Simulation summary

Calculations on Ba₃NiSb₂O₉ (space group P3̄m1, #164) with r²SCAN+U yield a K/G of 1.61, a longitudinal sound velocity of 6.08 km s⁻¹, a S-wave velocity VS of 3.55 km s⁻¹, an average sound velocity of 3.93 km s⁻¹, a Debye temperature of 491 K and a theoretical minimum κL of 1.3 W m⁻¹ K⁻¹. With r²SCAN+rVV10, we obtain for Am2OCl8 (space group Immm) a K/G of 2.55, a longitudinal sound velocity of 2.30 km s⁻¹, a S-wave velocity VS of 1.17 km s⁻¹, an average sound velocity of 1.31 km s⁻¹, a Debye temperature of 125 K and a theoretical minimum κL of 0.27 W m⁻¹ K⁻¹. With DFT-r2SCAN, we obtain for HfCr₂Pt₉ (space group P4/mmm, #123) (remark: metallic, and in good metals electrons carry most of the heat) a K/G of 2.55, a longitudinal sound velocity of 4.44 km s⁻¹, a S-wave velocity VS of 2.25 km s⁻¹, an average sound velocity of 2.53 km s⁻¹, a Debye temperature of 303 K and a theoretical minimum κL of 0.81 W m⁻¹ K⁻¹. Calculations on Li₄As₂O₇ (space group P1̄, #2) with DFT-r2SCAN yield a K/G of 1.77, a longitudinal sound velocity of 5.36 km s⁻¹, a S-wave velocity VS of 3.04 km s⁻¹, an average sound velocity of 3.38 km s⁻¹, a Debye temperature of 445 K and a theoretical minimum κL of 1.2 W m⁻¹ K⁻¹. With DFT-r2SCAN, we obtain for PdIrO₄ (space group P2/m, #10) (remark: metallic, and in good metals electrons carry most of the heat) a K/G of 2.13, a longitudinal sound velocity of 5.88 km s⁻¹, a S-wave velocity VS of 3.16 km s⁻¹, an average sound velocity of 3.53 km s⁻¹, a Debye temperature of 477 K and a theoretical minimum κL of 1.4 W m⁻¹ K⁻¹. With DFT-r2SCAN, we obtain for CuCo₄InSe₈ (space group F4̄3m, #216) a K/G of 2.12, a longitudinal sound velocity of 4.82 km s⁻¹, a S-wave velocity VS of 2.59 km s⁻¹, an average sound velocity of 2.89 km s⁻¹, a Debye temperature of 323 K and a theoretical minimum κL of 0.78 W m⁻¹ K⁻¹. With r²SCAN+U+rVV10, we obtain for CoTa₂F₁₂ (space group P1̄, #2) a K/G of 1.41, a longitudinal sound velocity of 2.98 km s⁻¹, a S-wave velocity VS of 1.80 km s⁻¹, an average sound velocity of 1.99 km s⁻¹, a Debye temperature of 251 K and a theoretical minimum κL of 0.66 W m⁻¹ K⁻¹. With DFT-r2SCAN, we obtain for CePdSb2 (space group P4/nmm) (remark: metallic, and in good metals electrons carry most of the heat) a K/G of 1.94, a longitudinal sound velocity of 3.56 km s⁻¹, a S-wave velocity VS of 1.97 km s⁻¹, an average sound velocity of 2.19 km s⁻¹, a Debye temperature of 223 K and a theoretical minimum κL of 0.49 W m⁻¹ K⁻¹.